When Sc2YN3 (P-3m1) is calculated with PBEsol, the E − E(C2/m order, 50% unlike pairs) is -12.69 meV/atom. When Hf3CN2 (C2/m) (C2/m order with 44% unlike pairs) is calculated with SevenNet-0 (machine-learned potential), the E − E(C2/m order, 50% unlike pairs) is -0.381 meV/atom. We ran r2SCAN+rVV10 on ordered Ta0.5Nb0.5Al3 (C2) (remark: doubtful: it includes the strain energy of another functional's geometry) and found that its E − E(C2/m order, 50% unlike pairs) is -0.110 meV/atom. We ran PBE+D3(BJ) on ZnMg2O3 (C2/m) (remark: doubtful: it includes the strain energy of another functional's geometry) and found that its E − E(C2/m order, 50% unlike pairs) is 3.955 meV/atom. We ran PBE on Zn2MgO3 (P-3m1) (remark: doubtful: it includes the strain energy of another functional's geometry) and found that its E − E(C2/m order, 50% unlike pairs) is 2.425 meV/atom. We ran optB88-vdW on TaHf2C3 (C2/m) (remark: doubtful: it includes the strain energy of another functional's geometry) and found that its E − E(C2/m order, 50% unlike pairs) is -1.778 meV/atom. When Nb3Hf3C2N4 (C2/m) (C2/m order with 33% unlike pairs) is calculated with revTPSS (remark: doubtful: it includes the strain energy of another functional's geometry), the E − E(C2/m order, 50% unlike pairs) is 5.440 meV/atom. When Zr3CN2 (C2/m) is calculated with LDA (remark: doubtful: it includes the strain energy of another functional's geometry), the E − E(C2/m order, 50% unlike pairs) is -2.932 meV/atom. We ran LDA (VWN) on InSc2N3 (C2/m) (C2/m order with 44% unlike pairs) (remark: doubtful: it includes the strain energy of another functional's geometry) and found that its E − E(C2/m order, 50% unlike pairs) is -5.699 meV/atom.